First-principles data

r²SCAN+rVV10 predicts that monoclinic LaP7 (P2_1/c) has a magnetic moment per atom of 0.00 μ_B/atom.
HSE06 without dispersion (on r²SCAN+rVV10's structures) gives orthorhombic Bi3B5O12 (Pnma) (scheme: MBD-FI, parts: layers) a HSE06 exfoliation energy without dispersion correction of 32.1 meV/Å².
DFT (r2SCAN) predicts that LiPt2Ge (Cmcm) has a mean atomic volume of 14.6 A^3/atom.
r²SCAN+U gives monoclinic MnBF5 (C2/c) a G of 14 GPa and a Young's modulus E of 35 GPa.
an optimally tuned hybrid (PBE-based, with a spin-orbit correction) gives monoclinic K2Sb4S7 (C2/c) a min. direct gap minus Eg (optimally tuned hybrid DFT) of 0.23 eV.
DFT (r2SCAN) gives an isolated Pd solute atom in monoclinic V47PdN24 (Cm) a dissolution energy of the dopant of 2.43 eV, a dopant solution energy at the solubility limit of 2.62 eV, a volume change per dopant atom of 3.9 Å^3 and a binding energy of the impurity-vacancy pair of 1.70 eV.
r²SCAN+rVV10 gives cubic Sr (Im-3m) a formation energy per atom of 0.01 eV/atom.
DFT (r2SCAN) predicts that monoclinic AlMg6Li2(001) surface (C2/m) has a vacuum work function of 3.86 eV.
r²SCAN+D4 predicts that triclinic IO3 (P-1) has a density of 5.36 g/cc and an energy relative to competing phases of 116 meV per atom.
r²SCAN+rVV10 gives monoclinic Zn3Mg6Sr (C2/m) an incompressibility of 44 GPa.
DFT (r2SCAN) predicts that orthorhombic AlCuNb (Amm2) has a computed band gap of 0.00 eV.
RPBE predicts that hexagonal MnNbSi(11-21) surface (P-62m) has a DFT (RPBE) adsorption energy for H* of -0.78 eV.
DFT (r2SCAN) predicts that triclinic GaZn3AgS5 (P1) has a density of 4.36 g/cc, an energy relative to competing phases of 13 meV per atom and a cohesive energy of 3.32 eV/atom.
HSE06+D3 gives tetragonal Ga2InAu3Se6 (I-4) a computed band gap of 0.23 eV.
hybrid DFT (HSE06) gives orthorhombic Pb3O4 (Pbam) a computed band gap of 2.05 eV. Experimentally, Pb3O4 (red lead, P42/mbc) has a band gap of 2.14 eV.
hybrid DFT (HSE06) predicts that orthorhombic Al2SrS4 (Fddd) has a formation energy per atom of -1.63 eV/atom.